DFT results

Mg3Rh2Zn4 (001) in C2/m, 7.7-Å-thick slab
functional: DFT-HSE06
remark: doubtful: it includes the strain energy of another functional's geometry
surface energy σ: 0.95 J/m²

Ti5Te4 (110) in I4/m, 21.4-Å-thick slab
functional: DFT-r2SCAN
surface energy σ: 0.41 J/m²

CsAgTeCl6 (11-20) in P312, 3.5-Å-thick slab
functional: DFT (LDA)
E_vac − E_VBM: 6.02 eV

ZrTaSi, thin (001)-oriented layer, around 7 Å in thickness, indices relative to the ordered structure's axes, outermost Zr exchanged for Nb
functional: HSE03+SOC
N(E) within ~0.2 eV of EF: 0.373 states/eV per atom